Q: What does GAM give for a Mg-for-Al substitution (next to 2 P and 2 Sb) in Al3PAsSb (C2221) (1 out of 12)?
A: The substitution energy is 0.34 eV.

Q: What does DFT-r2SCAN give for a Ni-for-Pd substitution in Ca3Pd4Al4 (I-42m) (1 out of 12)?
A: The lattice constant a is 7.694 Å, the lattice constant c is 7.694 Å, the mean distance from the doped site to its 4 nearest neighbours is 2.381 Å and the change in volume per atom is -0.858 %.

Q: What does DFT-HSE06 give for a neutral Zn vacancy (3-fold site) in Zn2GeSiN4 (Pm) (supercell of 32 atoms)?
A: The calculated widest gap near the Fermi level is 2.039 eV and the calculated gap between filled and empty levels is 0.168 eV.

Task: estimate the DFT-PBEsol result for the (010) surface of Ta3Mo (Immm) (9.2 Å film).
Answer: work function 4.76 eV

Task: estimate the DFT-PBEsol result for a neutral N vacancy (site 4 of 4) in Sc2InN3 (Pmmm) (48 atoms per supercell, pure elements as reference).
Answer: formation energy 3.88 eV

Task: estimate the DFT-r2SCAN result for a Ga-for-Al substitution in HfRuCoAl (F-43m) (1 out of 8).
Answer: density of states within about 0.4 eV of the Fermi level 0.163 states/eV per atom

Task: estimate the r2SCAN+SOC result for the (110) surface of TaCo (Cmcm) (4.2 Å film).
Answer: work function 4.07 eV

Q: What does v2-sregTM give for the (010) face of RbO2F2 (C2/m) (6.6 Å thick film) (remark: doubtful: the cells may differ in a second way, such as a distortion that only some of them made, so their differences needn't come from the stated change)?
A: The work function is 5.74 eV.